Formula  Symmetry  Case  Theory  ΔE_sub [eV]
rhombohedral ordered YGa₀.₅Al₀.₅O₃  #146  In replacing Y (site 1 of 2), 1/8 substitution  DFT-PBEsol  4.70